Calculated properties

Task: estimate the PET-OMat-S (machine-learned potential) result for Au12In3Sb in Fmm2.
Answer: Voigt–Reuss–Hill shear modulus 12.91 GPa, modulus of elasticity (Hill average) 37.25 GPa, highest zone-center phonon frequency of the computed cell 135.2 cm^-1, Poisson's ratio ν_H in the Hill approximation 0.442, longitudinal sound velocity v_l (polycrystalline) 2.852 km s⁻¹ and transverse acoustic velocity v_T in polycrystalline form 0.918 km s⁻¹

Q: What does PET-OMat-S (machine-learned potential) give for NiCo3Ru2 in P3m1?
A: The Voigt–Reuss–Hill shear modulus is 111.2 GPa, the modulus of elasticity (Hill average) is 284.4 GPa, the elastic tensor component C11 is 382.9 GPa, the elastic tensor component C12 is 148.9 GPa, the elastic tensor component C13 is 120.1 GPa and the elastic tensor component C33 is 387.7 GPa.

Task: estimate the HSEsol+SOC result for rock-salt barium telluride.
Answer: Voigt–Reuss–Hill shear modulus 18.58 GPa, modulus of elasticity (Hill average) 46.89 GPa, elastic tensor component C11 79.10 GPa, elastic tensor component C12 9.60 GPa, elastic tensor component C44 11.89 GPa and Poisson's ratio ν_H in the Hill approximation 0.262

Task: estimate the MACE-MPA-0 (machine-learned potential) result for Mn3Ti2Te4 in Cm.
Answer: Voigt–Reuss–Hill shear modulus 22.94 GPa, modulus of elasticity (Hill average) 58.14 GPa, highest zone-center phonon frequency of the computed cell 211.4 cm^-1, mixing energy relative to Ti5Te4 and Mn5Te4 in the I4/m structure -27.95 meV per atom, Poisson's ratio ν_H in the Hill approximation 0.267 and longitudinal sound velocity v_l (polycrystalline) 3.325 km s⁻¹

Q: What does PET-OMat-S (machine-learned potential) give for GaAl5Cu4Sc2 in Cmmm?
A: The Voigt–Reuss–Hill shear modulus is 64.40 GPa, the modulus of elasticity (Hill average) is 158.4 GPa, the highest zone-center phonon frequency of the computed cell is 495.5 cm^-1, the mixing energy relative to ScCu2Al3 and ScCu2Ga3 in the P6/mmm structure is -7.518 meV per atom, the Poisson's ratio ν_H in the Hill approximation is 0.230 and the longitudinal sound velocity v_l (polycrystalline) is 6.197 km s⁻¹.

Q: What does PET-OMAD-S (machine-learned potential) give for Zr8N8TeSe3 in Imm2?
A: The Voigt–Reuss–Hill shear modulus is 74.66 GPa, the modulus of elasticity (Hill average) is 192.2 GPa, the highest zone-center phonon frequency of the computed cell is 659.1 cm^-1, the mixing energy relative to Zr2N2Se and Zr2N2Te in the P63/mmc structure is 8.019 meV per atom, the Poisson's ratio ν_H in the Hill approximation is 0.287 and the longitudinal sound velocity v_l (polycrystalline) is 6.179 km s⁻¹.

Q: What does PET-MAD-S 1.6 (machine-learned potential) give for Ga3Cd3V in R-3m?
A: The Voigt–Reuss–Hill shear modulus is 37.07 GPa, the modulus of elasticity (Hill average) is 96.29 GPa, the elastic tensor component C11 is 155.8 GPa, the elastic tensor component C12 is 59.82 GPa, the elastic tensor component C13 is 46.32 GPa and the elastic tensor component C33 is 113.1 GPa.

Q: What does PET-OMat-S (machine-learned potential) give for FeCoPt4Ni4 in P4mm?
A: The Voigt–Reuss–Hill shear modulus is 80.79 GPa, the modulus of elasticity (Hill average) is 212.9 GPa, the elastic tensor component C11 is 326.7 GPa, the elastic tensor component C12 is 107.4 GPa, the elastic tensor component C13 is 161.0 GPa and the elastic tensor component C33 is 239.7 GPa.

Task: estimate the PET-MAD-S 1.6+D3(BJ) (machine-learned potential) result for Cs4Pb3GeSb4 in Cm.
Answer: Voigt–Reuss–Hill shear modulus 12.70 GPa, modulus of elasticity (Hill average) 31.77 GPa, highest zone-center phonon frequency of the computed cell 171.4 cm^-1, mixing energy relative to CsGeSb and CsPbSb in the P63mc structure 13.75 meV per atom, Poisson's ratio ν_H in the Hill approximation 0.251 and longitudinal sound velocity v_l (polycrystalline) 2.569 km s⁻¹

Q: What does SevenNet-0+D3(BJ) (machine-learned potential) give for strontium dithionate (SrS2O6) in R3?
A: The Voigt–Reuss–Hill shear modulus is 6.37 GPa, the modulus of elasticity (Hill average) is 16.35 GPa, the elastic tensor component C11 is 28.04 GPa, the elastic tensor component C12 is 16.46 GPa, the elastic tensor component C13 is 0.72 GPa and the elastic tensor component C33 is 25.01 GPa.

Q: What does rVV10 give for CaS2O6 in R3?
A: The Voigt–Reuss–Hill shear modulus is 5.81 GPa, the modulus of elasticity (Hill average) is 15.13 GPa, the elastic tensor component C11 is 38.12 GPa, the elastic tensor component C12 is 18.29 GPa and the elastic tensor component C13 is -1.39 GPa.

Task: estimate the SevenNet-0 (machine-learned potential) result for Pd3Mo in I4/mmm.
Answer: Voigt–Reuss–Hill shear modulus 37.40 GPa, modulus of elasticity (Hill average) 105.5 GPa, elastic tensor component C11 212.4 GPa, elastic tensor component C12 194.8 GPa, elastic tensor component C13 175.5 GPa and elastic tensor component C33 240.9 GPa

Q: What does MACE-MPA-0 (machine-learned potential) give for Ni4GdGe in Cmmm?
A: The Voigt–Reuss–Hill shear modulus is 66.13 GPa, the modulus of elasticity (Hill average) is 172.9 GPa, the Poisson's ratio ν_H in the Hill approximation is 0.307, the longitudinal sound velocity v_l (polycrystalline) is 5.134 km s⁻¹, the transverse acoustic velocity v_T in polycrystalline form is 2.708 km s⁻¹ and the elastic-constant Debye temperature T_D is 371.7 K.

Task: estimate the PET-OMat-S (machine-learned potential) result for RhSrAs in P63/mmc.
Answer: Voigt–Reuss–Hill shear modulus 25.62 GPa, modulus of elasticity (Hill average) 68.16 GPa, elastic tensor component C11 131.5 GPa, elastic tensor component C12 87.52 GPa, elastic tensor component C13 33.89 GPa and elastic tensor component C33 77.69 GPa

Q: What does r2SCAN give for BiAlO4 in Cmmm?
A: The Voigt–Reuss–Hill shear modulus is 101.3 GPa, the modulus of elasticity (Hill average) is 259.1 GPa, the Poisson's ratio ν_H in the Hill approximation is 0.278, the longitudinal sound velocity v_l (polycrystalline) is 6.666 km s⁻¹, the transverse acoustic velocity v_T in polycrystalline form is 3.696 km s⁻¹ and the elastic-constant Debye temperature T_D is 548.0 K.

Q: What does PET-OMat-S (machine-learned potential) give for CaLi2Br4 in C2/m?
A: The Voigt–Reuss–Hill shear modulus is 7.63 GPa, the modulus of elasticity (Hill average) is 19.73 GPa, the Poisson's ratio ν_H in the Hill approximation is 0.294, the longitudinal sound velocity v_l (polycrystalline) is 2.979 km s⁻¹, the transverse acoustic velocity v_T in polycrystalline form is 1.611 km s⁻¹ and the elastic-constant Debye temperature T_D is 171.9 K.

Q: What does MACE-MPA-0 (machine-learned potential) give for AgSc3Cd2 in P4/mmm?
A: The Voigt–Reuss–Hill shear modulus is 32.44 GPa, the modulus of elasticity (Hill average) is 83.70 GPa, the elastic tensor component C11 is 89.31 GPa, the elastic tensor component C12 is 53.77 GPa, the elastic tensor component C13 is 57.21 GPa and the elastic tensor component C33 is 83.42 GPa.

Q: What does PET-OMat-S (machine-learned potential) give for AlAuScLi in F-43m?
A: The Voigt–Reuss–Hill shear modulus is 54.04 GPa, the modulus of elasticity (Hill average) is 135.5 GPa, the elastic tensor component C11 is 135.6 GPa, the elastic tensor component C12 is 69.72 GPa, the elastic tensor component C44 is 75.35 GPa and the Poisson's ratio ν_H in the Hill approximation is 0.254.

Task: estimate the PET-OMAD-S (machine-learned potential) result for ordered Hg0.4Zn0.6Te in R3m.
Answer: Voigt–Reuss–Hill shear modulus 16.56 GPa, modulus of elasticity (Hill average) 44.28 GPa, elastic tensor component C11 69.86 GPa, elastic tensor component C12 32.69 GPa, elastic tensor component C13 30.61 GPa and elastic tensor component C33 79.24 GPa

Q: What does HSE06 give for ordered MgSe0.5S0.5 in P-4m2?
A: The Voigt–Reuss–Hill shear modulus is 19.27 GPa, the modulus of elasticity (Hill average) is 51.46 GPa, the mixing energy relative to MgSe and MgS in the F-43m structure is 7.747 meV per atom, the Poisson's ratio ν_H in the Hill approximation is 0.335, the longitudinal sound velocity v_l (polycrystalline) is 5.342 km s⁻¹ and the transverse acoustic velocity v_T in polycrystalline form is 2.662 km s⁻¹.

Q: What does SevenNet-0+D3(BJ) (machine-learned potential) give for LiNbO3-type MgTiO3 in R3c?
A: The Voigt–Reuss–Hill shear modulus is 71.30 GPa, the modulus of elasticity (Hill average) is 186.7 GPa, the elastic tensor component C11 is 283.5 GPa, the elastic tensor component C12 is 126.8 GPa, the elastic tensor component C13 is 100.9 GPa and the elastic tensor component C33 is 251.5 GPa.

Q: What does PET-OMat-S (machine-learned potential) give for Cd4Pt in I4/m?
A: The Voigt–Reuss–Hill shear modulus is 19.22 GPa, the modulus of elasticity (Hill average) is 53.30 GPa, the elastic tensor component C11 is 99.92 GPa, the elastic tensor component C12 is 60.34 GPa, the elastic tensor component C13 is 74.04 GPa and the elastic tensor component C33 is 91.04 GPa.

Task: estimate the PBEsol result for AlGa7P4As4 in P3m1.
Answer: Voigt–Reuss–Hill shear modulus 46.18 GPa, modulus of elasticity (Hill average) 115.4 GPa, elastic tensor component C11 144.6 GPa and elastic tensor component C12 49.38 GPa

Task: estimate the MACE-MPA-0 (machine-learned potential) result for NiPt2PdGe2 in P3m1.
Answer: Voigt–Reuss–Hill shear modulus 37.35 GPa, modulus of elasticity (Hill average) 103.1 GPa, elastic tensor component C11 218.7 GPa, elastic tensor component C12 148.6 GPa, elastic tensor component C13 118.3 GPa and elastic tensor component C33 144.6 GPa